First-principles data

With r2SCAN+rVV10//rev-vdW-DF2, we obtain for the elementary step *SiBrI2 → *SiBrI + *I on the Si/Ti-terminated (131) facet of TiSi2 (C54 structure, a < b < c) (remark: the same calculation in rev-vdW-DF2 missed its lab check) an E_TS − E_IS, with the adsorbed reactant as initial state of 0.05 eV.

With RPBE//rev-vdW-DF2, we obtain for the reaction Ru(Me-amd)(CO)* → Ru(Me-amd)* + CO* on Ru(10-15) (Me-amd: N,N'-dimethylacetamidinate) (remark: the top lies below the separated reactants or products) an E_TS − E_IS, with the adsorbed reactant as initial state of 0.09 eV.

Calculations on the reaction CHCCH* → CHC* + CH* on Rh(211) with RPBE//rev-vdW-DF2 (remark: DFT didn't follow the whole path) yield an E_TS − E_IS, with the adsorbed reactant as initial state of 0.73 eV.

Calculations on the decomposition of chemisorbed or physisorbed SiI4 to surface-bound SiI3 and I on Ni/Si-terminated NiSi(111) with rev-vdW-DF2 (remark: this method missed its lab check; the saddle is mainly another motion than the bond's breaking) yield an E_TS − E_IS, with the adsorbed reactant as initial state of 0.02 eV and a transition-state energy relative to the gas-phase reactant of -0.78 eV.

Calculations on the reaction MoO2Cl* → MoOCl* + O* on Mo/N-terminated β-Mo2N(001) with RPBE//rev-vdW-DF2 yield an E_TS − E_IS, with the adsorbed reactant as initial state of 1.00 eV.

Calculations on the reaction CH3CH(CH3)NCHCHNC(CH3)CH3* → CH3CH(CH3)NCHCHNC(CH2)CH3* + H* on Al/Ni-terminated NiAl(110) with r2SCAN+rVV10//rev-vdW-DF2 (remark: the same calculation in rev-vdW-DF2 missed its lab check) yield an E_TS − E_IS, with the adsorbed reactant as initial state of 0.91 eV.

With RPBE//rev-vdW-DF2, we obtain for the reaction CH* → C* + H* on Co/Si-terminated CoSi2(110) an E_TS − E_IS, with the adsorbed reactant as initial state of 1.86 eV.

Calculations on CH3CH(CH3)NC(CH3)(O)NC(CH3)CH3(ads) → CH3CH(CH3)NC(CH3)O(ads) + CH3C(CH3)N(ads) on Co(0001) with optB88-vdW//rev-vdW-DF2 (remark: the same calculation in rev-vdW-DF2 missed its lab check) yield an E_TS − E_IS, with the adsorbed reactant as initial state of 0.23 eV.

With RPBE//rev-vdW-DF2, we obtain for the reaction CH3NCH* → CH3NC* + H* on Co/Si-terminated CoSi(100) an E_TS − E_IS, with the adsorbed reactant as initial state of 0.90 eV.

With rev-vdW-DF2, we obtain for the reaction CH2N* → CH2* + N* on N-terminated ε-TaN(10-11) (remark: this method missed its lab check) an E_TS − E_IS, with the adsorbed reactant as initial state of 1.61 eV.

Calculations on the reaction CH3OH* → CH3* + OH* on Mo(321) with rev-vdW-DF2 (remark: this method missed its lab check) yield an E_TS − E_IS, with the adsorbed reactant as initial state of 0.79 eV and a transition-state energy relative to the gas-phase reactant of -0.25 eV.

Calculations on the dissociation of adsorbed C6H6 into adsorbed cyclo[CCHCHCHCHCH] and adsorbed H on Ir(211) with optB88-vdW//rev-vdW-DF2 (remark: the same calculation in rev-vdW-DF2 missed its lab check) yield an E_TS − E_IS, with the adsorbed reactant as initial state of 1.35 eV and a transition-state energy relative to the gas-phase reactant of -1.12 eV.

With r2SCAN+rVV10//rev-vdW-DF2, we obtain for SiH2N(CH3)2(ads) → N(CH3)2(ads) + SiH2(ads) on TiSi(210) (Si termination, cell axes b < c < a) (remark: the same calculation in rev-vdW-DF2 missed its lab check) an E_TS − E_IS, with the adsorbed reactant as initial state of 1.00 eV.

Calculations on bond scission in SiBrI2* yielding SiBrI* + I* on hexagonal MoSi2(10-11) terminated by Si atoms with r2SCAN+rVV10//rev-vdW-DF2 (remark: the same calculation in rev-vdW-DF2 missed its lab check; the surface itself rearranges) yield an E_TS − E_IS, with the adsorbed reactant as initial state of 0.12 eV.

With rev-vdW-DF2, we obtain for surface decomposition of WOCl4* to WCl4* + O* on the Si termination of tetragonal-phase WSi2(112) (remark: this method missed its lab check; the surface itself rearranges; a lower path, on which other bonds change too, may exist; a reactant or product has no intact minimum) an E_TS − E_IS, with the adsorbed reactant as initial state of 1.05 eV and a transition-state energy relative to the gas-phase reactant of -1.27 eV.

Calculations on the reaction Al(hfac)(CH3)2* → Al(hfac)(CH3)* + CH3* on Cu(111) (hfac: hexafluoroacetylacetonate) with r2SCAN+rVV10//rev-vdW-DF2 (remark: the same calculation in rev-vdW-DF2 missed its lab check) yield an E_TS − E_IS, with the adsorbed reactant as initial state of 0.15 eV and a transition-state energy relative to the gas-phase reactant of -0.68 eV.

Calculations on the reaction SiCl3F* → SiCl3* + F* on Ru/Si-terminated CsCl-type RuSi(110) with optB88-vdW//rev-vdW-DF2 (remark: the same calculation in rev-vdW-DF2 missed its lab check; the path may rise further; only an estimate, as no saddle converged) yield an E_TS − E_IS, with the adsorbed reactant as initial state of 0.83 eV and a transition-state energy relative to the gas-phase reactant of 0.34 eV.

With r2SCAN+rVV10//rev-vdW-DF2, we obtain for the surface reaction Al(N(CH3)2)Cl(ads) → AlCl(ads) + N(CH3)2(ads) on IrAl(110) with Al/Ir termination (remark: the same calculation in rev-vdW-DF2 missed its lab check) an E_TS − E_IS, with the adsorbed reactant as initial state of 0.77 eV.

With optB88-vdW//rev-vdW-DF2, we obtain for the reaction chain-C6* → CCCC* + C2* on Si-terminated MnP-type RhSi(011) (axes b < a < c) (chain-C6: a chain of bare carbon atoms) (remark: the same calculation in rev-vdW-DF2 missed its lab check) an E_TS − E_IS, with the adsorbed reactant as initial state of 1.68 eV.

Calculations on the reaction AlI2* → AlI* + I* on Al-terminated θ-CuAl2(001) with rev-vdW-DF2 (remark: this method missed its lab check) yield an E_TS − E_IS, with the adsorbed reactant as initial state of 0.27 eV.

Calculations on the elementary step CH3CH2CH2CH* + * → CH3CH2CH2C* + H* on Ni(111) with RPBE//rev-vdW-DF2 yield an E_TS − E_IS, with the adsorbed reactant as initial state of 0.10 eV.

Calculations on the reaction RuCl(CO)* → RuCl* + CO* on Al-terminated RuAl(100) with optB88-vdW//rev-vdW-DF2 (remark: the same calculation in rev-vdW-DF2 missed its lab check) yield an E_TS − E_IS, with the adsorbed reactant as initial state of 1.64 eV.

With optB88-vdW//rev-vdW-DF2, we obtain for the reaction C6H6* → cyclo[CCHCHCHCHCH]* + H* on W(110) (remark: the same calculation in rev-vdW-DF2 missed its lab check) an E_TS − E_IS, with the adsorbed reactant as initial state of 0.87 eV and a transition-state energy relative to the gas-phase reactant of -1.42 eV.

With rev-vdW-DF2, we obtain for the decomposition of chemisorbed or physisorbed Ti(CH3)Cl3 to surface-bound Ti(CH2)Cl3 and H on N/Ti-terminated TiN(100) (remark: this method missed its lab check) an E_TS − E_IS, with the adsorbed reactant as initial state of 1.39 eV and a transition-state energy relative to the gas-phase reactant of -2.06 eV.